r²SCAN+rVV10 predicts that K$_{2}$Sc$_{2}$Sb$_{2}$S [No. 139] has a λ at the reflectance dip of 670 nm and a reflectivity at the dip of 30 %. r2SCAN gives GdMg3 [Fm-3m] a λ at the reflectance dip of 420 nm and a reflectivity at the dip of 49 %. r2SCAN gives LaPdGe [P-6m2] a λ at the reflectance dip of 530 nm and a reflectivity at the dip of 36 %. r2SCAN predicts that NpIr$_{2}$B$_{2}$C [No. 139] has a λ at the reflectance dip of 530 nm and a reflectivity at the dip of 47 %. r2SCAN gives Sr2Au3ZnIn4 [P-4m2] a λ at the reflectance dip of 410 nm and a reflectivity at the dip of 43 %. r²SCAN+rVV10 predicts that La$_{4}$GeAs$_{2}$ [No. 122] has a λ at the reflectance dip of 600 nm and a reflectivity at the dip of 31 %. r²SCAN+rVV10 gives CuInTe2 [R3m] a λ at the reflectance dip of 620 nm and a reflectivity at the dip of 31 %. r2SCAN gives ScAgZn$_{4}$ [No. 216] a λ at the reflectance dip of 460 nm and a reflectivity at the dip of 40 %. r2SCAN predicts that CaYCuGa [F-43m] has a λ at the reflectance dip of 720 nm and a reflectivity at the dip of 36 %. r2SCAN predicts that Mg$_{2}$Ag$_{3}$Zn [No. 65] has a λ at the reflectance dip of 590 nm and a reflectivity at the dip of 53 %. r2SCAN predicts that NbRuGe [No. 189] has a λ at the reflectance dip of 420 nm and a reflectivity at the dip of 54 %. r2SCAN gives Zr$_{6}$Bi$_{2}$P [No. 189] a λ at the reflectance dip of 440 nm and a reflectivity at the dip of 39 %. r2SCAN predicts that AgAu$_{5}$Zn$_{2}$ [No. 55] has a λ at the reflectance dip of 480 nm and a reflectivity at the dip of 49 %. r2SCAN predicts that Ti$_{3}$NbRh$_{4}$ [No. 51] has a λ at the reflectance dip of 480 nm and a reflectivity at the dip of 50 %. r2SCAN gives Sr2AuGa5 [Cmcm] a λ at the reflectance dip of 490 nm and a reflectivity at the dip of 56 %. r2SCAN predicts that V2PdC [R-3m] has a λ at the reflectance dip of 500 nm and a reflectivity at the dip of 48 %. r2SCAN predicts that La2NiN3 [Immm] has a λ at the reflectance dip of 390 nm and a reflectivity at the dip of 24 %. r2SCAN predicts that La6Ge3N2 [I4/mmm] has a λ at the reflectance dip of 740 nm and a reflectivity at the dip of 36 %. r2SCAN gives ordered ScCu$_{2}$Ga$_{1.5}$Al$_{0.5}$ [No. 115] a λ at the reflectance dip of 480 nm and a reflectivity at the dip of 41 %. r2SCAN gives Mg5RhAg4 [P4/mmm] a λ at the reflectance dip of 600 nm and a reflectivity at the dip of 68 %. r2SCAN gives La2YSnC [P4/mmm, no. 123] a λ at the reflectance dip of 720 nm and a reflectivity at the dip of 39 %. r²SCAN+rVV10 predicts that La$_{5}$BiTe$_{4}$ [No. 139] has a λ at the reflectance dip of 720 nm and a reflectivity at the dip of 21 %. r²SCAN+rVV10 predicts that CsAgCl$_{3}$ [No. 139] has a λ at the reflectance dip of 420 nm and a reflectivity at the dip of 1 %. r2SCAN predicts that Hf2PdH2 [I4/mmm] has a λ at the reflectance dip of 440 nm and a reflectivity at the dip of 30 %.